Simulation summary

Formula & Symmetry & Case & Theory & Result \\
\hline
intermetallic Mn3Cu & Cmcm & - & r2SCAN & ρ_calc 6.86 g/cm³; ΔE vs. competing phases 90 meV/atom; E_coh 3.39 eV per atom; electronic DOS g(E_F) 0.52 per eV per atom \\
LaFe2Al2B & P4/mmm & - & r2SCAN & ρ_calc 5.49 g/cm³; ΔE vs. competing phases 111 meV/atom; E_coh 4.73 eV per atom; electronic DOS g(E_F) 0.37 per eV per atom \\
ScGaO3 & P63cm & - & r2SCAN & ρ_calc 4.97 g/cm³; ΔE vs. competing phases -1 meV/atom; E_coh 6.05 eV per atom \\
rubidium silver niobium selenide (Rb2AgNbSe4) & Fddd & - & r2SCAN+rVV10 & ρ_calc 4.52 g/cm³; ΔE vs. competing phases -26 meV/atom; E_coh 3.88 eV per atom \\
yttrium germanide (Y5Ge6) & Cmmm & - & r2SCAN & ρ_calc 5.95 g/cm³; ΔE vs. competing phases 45 meV/atom; E_coh 4.85 eV per atom; electronic DOS g(E_F) 0.38 per eV per atom \\
Ti3ZnC2 MAX phase & - & - & r2SCAN & ρ_calc 5.14 g/cm³; ΔE vs. competing phases 31 meV/atom; E_coh 5.90 eV per atom; electronic DOS g(E_F) 0.33 per eV per atom \\
A15 V3Ge & Pm-3n & without spin polarization & r2SCAN & ρ_calc 7.05 g/cm³; E_coh 4.86 eV per atom; electronic DOS g(E_F) 1.593 per eV per atom \\
titanium nickel oxide (Ti3NiO) & Cmcm & - & r2SCAN & ρ_calc 5.75 g/cm³; ΔE vs. competing phases 19 meV/atom; E_coh 5.67 eV per atom; electronic DOS g(E_F) 0.72 per eV per atom \\
intermetallic TaCoNi2 & Amm2 & - & r2SCAN & ρ_calc 12.49 g/cm³; ΔE vs. competing phases 12 meV/atom; E_coh 5.75 eV per atom; electronic DOS g(E_F) 0.24 per eV per atom \\
Sc2SnSb & R-3m & - & r2SCAN & ρ_calc 5.39 g/cm³; ΔE vs. competing phases 124 meV/atom; E_coh 4.25 eV per atom; electronic DOS g(E_F) 0.448 per eV per atom \\
niobium gallium hydride (Nb5Ga3H) & I4/mcm & without spin polarization & r2SCAN & ρ_calc 8.16 g/cm³; E_coh 5.23 eV per atom; electronic DOS g(E_F) 0.384 per eV per atom \\
YPtSb & F-43m & - & PBEsol & ρ_calc 9.68 g/cm³; ΔE vs. competing phases -152 meV/atom \\
Th2MgB10 & Pbam & no spin & r2SCAN & ρ_calc 7.09 g/cm³; E_coh 6.24 eV per atom; electronic DOS g(E_F) 0.161 per eV per atom \\
lead cadmium selenide (Pb3CdSe4) & R-3m & - & r2SCAN+rVV10 & ρ_calc 8.00 g/cm³; ΔE vs. competing phases 24 meV/atom; E_coh 3.34 eV per atom \\
cadmium zinc telluride (CdZnTe2) & I-42d & - & r2SCAN & ρ_calc 5.67 g/cm³; ΔE vs. competing phases 5 meV/atom; E_coh 2.33 eV per atom \\
BaAlGe5O2N7 & P1 & - & r2SCAN & ρ_calc 4.89 g/cm³; ΔE vs. competing phases 52 meV/atom; E_coh 4.91 eV per atom \\